At the RPBE ΔSCF on r2SCAN+rVV10 geometries level, a surface Ti atom (bonded to 3 O, and to Cl of the adsorbate; 0.6 Å above the adsorbate-free surface's top heavy atom) beside adsorbed atomic Cl on (111) surface of TiN with a full oxygen overlayer where the next nitrogen layer would lie and hydrogen on every third oxygen atom (surface coverage 1.08 nm⁻²) (remark: its lab check passed, but had no case like this; an idealized termination; a bond of the surface opens) shows a ΔE_B(Ti 2p3/2) relative to the substrate line of 0.90 eV.
According to r2SCAN ΔSCF on r2SCAN+rVV10 geometries, a surface Ti atom (bonded to 8 Si, and to Cl of the adsorbate; 0.1 Å above the adsorbate-free surface's top heavy atom; one of 2 alike) beside reacted Cl2 (split into 2 × Cl (on Ti)) on bare C54-TiSi2(001) (coverage 0.64 per nm²) (remark: its lab check passed, but had no case like this; the thin slab distorts; the surface is metastable, as it has a lower form; other products may be lower) has a ΔE_B(Ti 2p3/2) relative to the substrate line of 0.95 eV, a Ti 2p3/2 XPS shift due to initial-state effects, measured from the substrate's own peak of 1.25 eV and a final-state (screening) contribution to the Ti 2p3/2 binding energy shift from the substrate line of -0.30 eV.